DFT results

| Formula | Space group | System | Method | Result |
|---|---|---|---|---|
| MgFeF$_6$ | P-1 | - | r²SCAN+U | high-frequency edge of the phonon DOS 696 cm⁻¹; highest Γ-point LO phonon wavenumber 696 cm⁻¹; arithmetic mean of the phonon frequencies 304 cm⁻¹; equivalent Debye temperature for the first phonon frequency moment 584 K; largest phonon band gap 0 cm⁻¹; vibrational zero-point energy 56.6 meV per atom |
| CaMg$_{30}$VO$_{32}$ | P4/mmm | absolute temperature 600 K | r²SCAN+U | lattice thermal conductivity 15 W/m·K; lattice thermal conductivity without isotope scattering 15 W/m·K; lattice thermal conductivity at a grain size of 100 nm 9.0 W/m·K; lattice component of thermal diffusivity 3.6 mm²/s; C$_V$ 4.04 MJ/(m³ K); specific-heat-weighted anharmonic phonon linewidth in percent of frequency 2.2 |
| Zr$_3$O$_3$N$_2$ | Cm | hole-type charge carriers | HSE06 + SOC | maximum PF/τ at room temperature 22 ×10¹⁰ W/(m K² s); maximum PF/τ at 600 K 28 ×10¹⁰ W/(m K² s); maximum PF/τ at 900 K 28 ×10¹⁰ W/(m K² s) |
| soluble anhydrite (CaSO$_4$) | P6$_2$22 | - | r2SCAN | Fröhlich coupling constant α for electrons 3.31; electron polaron binding energy 202 meV; conduction-band polaron mass 1.3 m0; Fröhlich coupling constant α for holes 8.14; mean polar LO phonon energy 58 meV |